Calculated properties

NaMg$_4$Sn$_2$ in P4$_2$/mnm, tetragonal; Eliashberg theory (on r²SCAN's linear response, with PBEsol's spin-orbit correction); γ (r2SCAN, with SOC correction if any): 5.55 mJ/(mol K²); r2SCAN superconducting critical temperature from the anisotropic Eliashberg equations with any spin–orbit coupling (SOC) correction applied: 0.3 K; electron-phonon coupling constant: 0.42; superconducting transition temperature from isotropic Eliashberg theory: 0.2 K; clean-limit λ$_L$ (r2SCAN, SOC-corrected where applicable): 70 nm; ξ$_{clean}$: 3294 nm
Nb$_4$GaB in Cmcm, orthorhombic, spin-orbit: if heavy; r²SCAN with the coupling to phonons; γ (r2SCAN, with SOC correction if any): 10.85 mJ/(mol K²)
CsCl-type ruthenium aluminide, spin-orbit: if heavy; r²SCAN with the coupling to phonons; γ (r2SCAN, with SOC correction if any): 5.04 mJ/(mol K²)
Hf4C3 in R-3m; Eliashberg theory (on r²SCAN's linear response, with PBEsol's spin-orbit correction); γ (r2SCAN, with SOC correction if any): 8.85 mJ/(mol K²); r2SCAN superconducting critical temperature from the anisotropic Eliashberg equations with any spin–orbit coupling (SOC) correction applied: 0.4 K; electron-phonon coupling constant: 0.38; T$_c$ from the isotropic Eliashberg equations using r2SCAN with any SOC correction applied: 0.0 K; r2SCAN λ⟨ω²⟩ with spin-orbit correction where applied: 372 meV²; ω$_{ln}$: 13.7 meV
Sc$_3$Sb$_2$Se in Immm, orthorhombic; Eliashberg theory (on r²SCAN's linear response, with PBEsol's spin-orbit correction); γ (r2SCAN, with SOC correction if any): 6.29 mJ/(mol K²); r2SCAN superconducting critical temperature from the anisotropic Eliashberg equations with any spin–orbit coupling (SOC) correction applied: 0.0 K; electron-phonon coupling constant: 0.24; superconducting transition temperature from isotropic Eliashberg theory: 0.0 K; r2SCAN λ⟨ω²⟩ with spin-orbit correction where applied: 100 meV²; logarithmic average phonon frequency ω$_{log}$ in r2SCAN, including any spin-orbit correction: 18.2 meV
SrTa$_2$Ir$_2$ in I4/mmm, tetragonal; Eliashberg theory (on r²SCAN's linear response, with PBEsol's spin-orbit correction); γ (r2SCAN, with SOC correction if any): 9.28 mJ/(mol K²); r2SCAN superconducting critical temperature from the anisotropic Eliashberg equations with any spin–orbit coupling (SOC) correction applied: 0.0 K; electron-phonon coupling constant: 0.29; T$_c$ from the isotropic Eliashberg equations using r2SCAN with any SOC correction applied: 0.0 K; r2SCAN λ⟨ω²⟩ with spin-orbit correction where applied: 72 meV²; ω$_{ln}$: 13.5 meV
Ta3Ru4Cu in Pmmm; Eliashberg theory (on r²SCAN's linear response, with PBEsol's spin-orbit correction); γ (r2SCAN, with SOC correction if any): 6.37 mJ/(mol K²); r2SCAN superconducting critical temperature from the anisotropic Eliashberg equations with any spin–orbit coupling (SOC) correction applied: 0.0 K; electron-phonon coupling constant: 0.23; superconducting transition temperature from isotropic Eliashberg theory: 0.0 K; r2SCAN λ⟨ω²⟩ with spin-orbit correction where applied: 81 meV²; logarithmic average phonon frequency ω$_{log}$ in r2SCAN, including any spin-orbit correction: 16.6 meV
ZrNb5C4 in C2/m; r²SCAN with the coupling to phonons; γ (r2SCAN, with SOC correction if any): 13.55 mJ/(mol K²)
BaPtGe in P2$_1$3, cubic; Eliashberg theory (on r²SCAN's linear response, with PBEsol's spin-orbit correction); γ (r2SCAN, with SOC correction if any): 1.76 mJ/(mol K²); r2SCAN superconducting critical temperature from the anisotropic Eliashberg equations with any spin–orbit coupling (SOC) correction applied: 0.0 K; r2SCAN electron-phonon coupling constant λ including any spin-orbit correction: 0.19; T$_c$ from the isotropic Eliashberg equations using r2SCAN with any SOC correction applied: 0.0 K; λ⟨ω²⟩: 42.9 meV²; logarithmic average phonon frequency ω$_{log}$ in r2SCAN, including any spin-orbit correction: 11.4 meV
Sr$_3$Ir$_4$Ga$_4$ in I$\bar{4}$3m, cubic; Eliashberg theory (on r²SCAN's linear response, with PBEsol's spin-orbit correction); γ (r2SCAN, with SOC correction if any): 19.28 mJ/(mol K²); r2SCAN electron-phonon coupling constant λ including any spin-orbit correction: 0.42; clean-limit λ$_L$ (r2SCAN, SOC-corrected where applicable): 114 nm; λ⟨ω²⟩: 88 meV²; logarithmic average phonon frequency ω$_{log}$ in r2SCAN, including any spin-orbit correction: 12.0 meV
Ag$_7$Cd in Fm$\bar{3}$m, cubic; r²SCAN with the coupling to phonons; γ (r2SCAN, with SOC correction if any): 5.69 mJ/(mol K²)
Sc$_3$AlC$_4$ in Immm, orthorhombic; r²SCAN with the coupling to phonons; γ (r2SCAN, with SOC correction if any): 5.02 mJ/(mol K²)
Y4MgAg3 in Pmmm; r²SCAN with the coupling to phonons; γ (r2SCAN, with SOC correction if any): 23.35 mJ/(mol K²)
BaCa6Mg6 in R3m, spin-orbit: if heavy; r²SCAN with the coupling to phonons; γ (r2SCAN, with SOC correction if any): 35.83 mJ/(mol K²)
TbCd$_3$ in P6$_3$/mmc, hexagonal; r²SCAN with the coupling to phonons; γ (r2SCAN, with SOC correction if any): 6.30 mJ/(mol K²)
Zr2TcRu in Fm-3m; r²SCAN with the coupling to phonons; γ (r2SCAN, with SOC correction if any): 4.26 mJ/(mol K²)